Formula & Space group & System & Functional & Remark & Energy of substitution [eV] \\
\hline
ZrNi2Si2 & I4/mmm & Pd substituting for Zr, 1 in 5 & r2SCAN+rVV10 & doubtful: it includes the strain energy of another functional's geometry & 3.24 \\
K3N & P63/mcm & P substituting for N, 1 in 6 & r²SCAN & - & -2.10 \\
Ta3Nb4 & I4/mmm & Mo substituting for Ta (site 1 of 2), 1 in 15 & r²SCAN & - & -0.29 \\
Nb3Ir & Pm-3n & Fe(Ir) center, on 1 of 8 sublattice sites & HSE06 & - & 3.49 \\